Simulation summary

Calculations on Co9PtNi2 in P4/mmm (+3% biaxial strain in the (001) plane) with EAM (force field) yield an energy difference ΔE with respect to the unstrained lattice of 7.245 meV per atom and an average in-plane normal stress (+ tensile, − compressive) of 2.958 GPa.
With Stillinger-Weber (force field), we obtain for ordered Hg0.5Zn0.5Te in P-4m2, No. 115 (-2.25% uniaxial strain parallel to [110]) an energy difference ΔE with respect to the unstrained lattice of 1.733 meV per atom and a uniaxial normal stress (compression negative) of -0.784 GPa.
Calculations on ordered Zr0.5Ti0.5I4 in C2, No. 5 (-1.5% (100) biaxial strain) with r²SCAN+D3(BJ) yield an energy difference ΔE with respect to the unstrained lattice of 2.247 meV per atom and an average in-plane normal stress (+ tensile, − compressive) of -0.590 GPa.
Calculations on Ge1 N2 O1 Si1 in P21, No. 4 (+0.75% (010) biaxial strain) with MACE-MPA-0 (machine-learned potential) yield an energy difference ΔE with respect to the unstrained lattice of 1.042 meV per atom and an average in-plane normal stress (+ tensile, − compressive) of 1.679 GPa.
Calculations on Cd1 K4 P2 in R-3m, No. 166 (-1.6% uniaxial strain parallel to [11-20]) with DFT (r2SCAN) yield an energy difference ΔE with respect to the unstrained lattice of 0.762 meV per atom and a uniaxial normal stress (compression negative) of -0.426 GPa.
With DFT (r2SCAN), we obtain for CdSnSb2 in I-42d (+1.5% biaxial strain in the (001) plane) an energy difference ΔE with respect to the unstrained lattice of 2.536 meV per atom and an average in-plane normal stress (+ tensile, − compressive) of 0.804 GPa.
Calculations on Na3Cl2Br in P-6m2 (+3% biaxial strain in the (0001) plane) with DFT-PBEsol yield an energy difference ΔE with respect to the unstrained lattice of 6.448 meV per atom and an average in-plane normal stress (+ tensile, − compressive) of 1.393 GPa.
With Stillinger-Weber (force field), we obtain for Cd2 Se3 Zn1 in I-4m2, No. 119 (+1% (001) biaxial strain) an energy difference ΔE with respect to the unstrained lattice of 1.590 meV per atom and an average in-plane normal stress (+ tensile, − compressive) of 0.972 GPa.
With DFT (r2SCAN), we obtain for Ga4 La1 Pt4 Y1 in P4mm, No. 99 (+1% (001) biaxial strain) an energy difference ΔE with respect to the unstrained lattice of 0.667 meV per atom and an average in-plane normal stress (+ tensile, − compressive) of 0.615 GPa.
With DFT-PBEsol, we obtain for Bi1 O3 Sc1 in Cc, No. 9 (-3.6% (100) biaxial strain, out-of-plane dimension fixed) an energy difference ΔE with respect to the unstrained lattice of 30.18 meV per atom and an average in-plane normal stress (+ tensile, − compressive) of -10.39 GPa.
Calculations on In3Ga3As5Sb in Cm (+2.25% uniaxial strain along [010]) with DFT (LDA) yield an energy difference ΔE with respect to the unstrained lattice of 3.465 meV per atom and a uniaxial normal stress (compression negative) of 1.875 GPa.
With rev-vdW-DF2, we obtain for NaCl-type tin selenide (+0.75% (001) biaxial strain) an energy difference ΔE with respect to the unstrained lattice of 1.272 meV per atom and an average in-plane normal stress (+ tensile, − compressive) of 1.014 GPa.
Calculations on Mg1 Pb2 Se2 Te1 in Imm2, No. 44 (+1.5% (010) biaxial strain) with MACE-MPA-0 (machine-learned potential) yield an energy difference ΔE with respect to the unstrained lattice of 4.296 meV per atom and an average in-plane normal stress (+ tensile, − compressive) of 1.513 GPa.
With MACE-MPA-0+D3(BJ) (machine-learned potential), we obtain for 2H-aluminum nitride (-0.75% uniaxial strain parallel to [11-20]) an energy difference ΔE with respect to the unstrained lattice of 0.559 meV per atom and a uniaxial normal stress (compression negative) of -2.339 GPa.
Calculations on N3 Ta2 V1 in P-6, No. 174 (-2.25% (0001) biaxial strain) with PET-OMat-S (machine-learned potential) yield an energy difference ΔE with respect to the unstrained lattice of 20.89 meV per atom and an average in-plane normal stress (+ tensile, − compressive) of -14.26 GPa.
Calculations on ordered In0.75Ga0.25P in P-4m2, No. 115 (-1.6% (001) biaxial strain) with DFT-PBE yield an energy difference ΔE with respect to the unstrained lattice of 3.913 meV per atom and an average in-plane normal stress (+ tensile, − compressive) of -1.566 GPa.
With rVV10, we obtain for Co2Au3In3 in P3m1 (-3% uniaxial strain along [0001]) (remark: doubtful) an energy difference ΔE with respect to the unstrained lattice of 1.672 meV per atom.
Calculations on a free-standing 2D crystal of tin monoxide (in-plane εxx = εyy = -2%) with DFT-PBE yield an energy difference ΔE with respect to the unstrained lattice of 7.976 meV per atom and an average in-plane stress σ2D (+ tensile, − compressive) of -1.565 N/m.
With EAM (force field), we obtain for Fe5 Ni2 Pt3 in P4/mmm, No. 123 (-3% (100) biaxial strain) an energy difference ΔE with respect to the unstrained lattice of 13.97 meV per atom and an average in-plane normal stress (+ tensile, − compressive) of -5.942 GPa.
Calculations on Ga1 In1 O3 in Cm, No. 8 (-2% uniaxial strain parallel to [010]) with DFT-PBEsol yield an energy difference ΔE with respect to the unstrained lattice of 3.348 meV per atom and a uniaxial normal stress (compression negative) of -4.546 GPa.
Calculations on ordered In0.5Al0.5P in P-4m2, No. 115 (-0.5% uniaxial strain parallel to [110]) with DFT-PBE yield an energy difference ΔE with respect to the unstrained lattice of 0.145 meV per atom and a uniaxial normal stress (compression negative) of -0.346 GPa.
Calculations on Cd2SeTe in R3m (+2% biaxial strain in the (0001) plane, other dimensions held) with DFT-PBE yield an energy difference ΔE with respect to the unstrained lattice of 7.076 meV per atom and an average in-plane normal stress (+ tensile, − compressive) of 1.647 GPa.
With PET-MAD-S 1.6 (machine-learned potential), we obtain for ordered Na0.4Li0.6F in I4/mmm, No. 139 (-3% (001) biaxial strain) an energy difference ΔE with respect to the unstrained lattice of 8.311 meV per atom and an average in-plane normal stress (+ tensile, − compressive) of -4.781 GPa.
With DFT-PBEsol, we obtain for CdZn2O3 in P63mc (+0.8% uniaxial strain along [0001]) an energy difference ΔE with respect to the unstrained lattice of 0.287 meV per atom and a uniaxial normal stress (compression negative) of 1.083 GPa.